## α-cristobalite SiO2(101) with 4.9 single silanols per nm², surface O atom (bonded to Si, and to Sb of the adsorbate; 0.4 Å below the adsorbate-free surface's top heavy atom) beside the adsorbed product of the step O-SbI2* + H2O → O-SbI(OH)* + HI (earlier: SbI3 binds at O-H and loses I as HI), coverage 0.61 per nm²
r2SCAN ΔSCF on r2SCAN+rVV10 geometries results
remark: its lab check passed, but had no case like this; the product may have lower forms; less sure, as electrons probably drifted into a level that the hole pulls down
core-level O 1s binding energy (from the vacuum level of the adsorbate-free surface, calibrated to one measured line): 537.35 eV
core-level O 1s binding-energy shift (relative to the substrate's own line): -0.62 eV
final-state (screening) part of the O 1s shift (relative to the substrate's own line): -0.73 eV